Computed values

| Compound | Symmetry | Case | Functional | Result |
|---|---|---|---|---|
| VTaCTe2 | P3m1 | - | rVV10 | softest optical mode frequency at q = 0 (negative if unstable) 73.39 1/cm |
| intermetallic Mo6SnGa | P4/mmm | - | PET-MAD-S 1.6 (machine-learned potential) | softest optical mode frequency at q = 0 (negative if unstable) 66.36 1/cm |
| hafnium tin sulfide (Hf4SnS10) | C2/m | - | PET-OMAD-S+D3(BJ) (machine-learned potential) | softest optical mode frequency at q = 0 (negative if unstable) 38.05 1/cm |
| intermetallic Mg2Cu | Fm-3m | using the Mg2Ni cell parameters | CHGNet 0.3.0 (machine-learned potential) | softest optical mode frequency at q = 0 (negative if unstable) 175.3 1/cm |
| In2TeSe | P-6m2 | - | rev-vdW-DF2 | softest optical mode frequency at q = 0 (negative if unstable) 21.54 1/cm |
| magnesium zinc oxide (MgZn3O4) | Pm | ε_[001] = -1.5%, uniaxial | GGA-PBEsol | softest optical mode frequency at q = 0 (negative if unstable) 94.23 1/cm |
| intermetallic ZrIr2Co | P4/mmm | - | HSE06 hybrid DFT | softest optical mode frequency at q = 0 (negative if unstable) 147.0 1/cm |
| Cd4HgSTe4 | R3m | - | GGA-PBEsol | softest optical mode frequency at q = 0 (negative if unstable) 17.84 1/cm |
| vanadium platinum germanide (VPt4Ge3) | I4/mmm | - | PET-OMat-S (machine-learned potential) | softest optical mode frequency at q = 0 (negative if unstable) -62.91 1/cm |
| intermetallic VNb | Pmm2 | - | GGA-PBEsol | softest optical mode frequency at q = 0 (negative if unstable) 108.1 1/cm |
| Ac2SeTeBr2 | P-3m1 | - | GGA-PBEsol | softest optical mode frequency at q = 0 (negative if unstable) 46.12 1/cm |
| hafnium molybdenum selenide (HfMo2Se8) | P-3m1 | - | rVV10 | softest optical mode frequency at q = 0 (negative if unstable) -33.79 1/cm |
| LaBaO2Br | I4mm | - | GGA-PBEsol | softest optical mode frequency at q = 0 (negative if unstable) 43.25 1/cm |
| intermetallic Cr2Co3 | I4/mmm | - | SevenNet-l3i5 (machine-learned potential) | softest optical mode frequency at q = 0 (negative if unstable) 131.0 1/cm |
| intermetallic Ta3Nb4Rh6 | R-3m | - | PET-OMat-S (machine-learned potential) | softest optical mode frequency at q = 0 (negative if unstable) 63.09 1/cm |
| L12 AgCu3 | Pm-3m | - | DFT-LDA | softest optical mode frequency at q = 0 (negative if unstable) 143.1 1/cm |
| intermetallic Nb2Os3Sn2 | R3m | - | PET-OMat-S (machine-learned potential) | softest optical mode frequency at q = 0 (negative if unstable) 96.11 1/cm |
| intermetallic GdIn4 | P2_1/m | - | GGA-PBEsol | softest optical mode frequency at q = 0 (negative if unstable) 32.06 1/cm |
| Fe5Ni6Sn | C2/m | - | GGA-PBEsol | softest optical mode frequency at q = 0 (negative if unstable) 105.4 1/cm |
| intermetallic Ba2Li6In | P-3m1 | - | GGA-PBEsol | softest optical mode frequency at q = 0 (negative if unstable) 60.15 1/cm; optical reflectivity at a wavelength of 589 nm 67.03 %; real part of the complex refractive index at 589 nm 1.235; imaginary part of the refractive index at 589 nm 3.160; real part of the complex refractive index at 193 nm 0.588; imaginary part of the refractive index at 193 nm 0.896 |
| magnesium gold aluminum telluride (Mg2AuAlTe4) | I-42m | - | r2SCAN meta-GGA | softest optical mode frequency at q = 0 (negative if unstable) 27.65 1/cm |
| C7H3IN4 | P2_1 | under 3 GPa | PET-OMAD-S+D3(BJ) (machine-learned potential) | softest optical mode frequency at q = 0 (negative if unstable) -91.82 1/cm |
| C2N2O6S2 | C2/c | under 4.5 GPa | PET-OMat-S+D3(BJ) (machine-learned potential) | softest optical mode frequency at q = 0 (negative if unstable) 75.60 1/cm |
| lutetium indium chromium oxide (LuInCr2O8) | P-3m1 | - | r2SCAN meta-GGA | softest optical mode frequency at q = 0 (negative if unstable) -29.87 1/cm |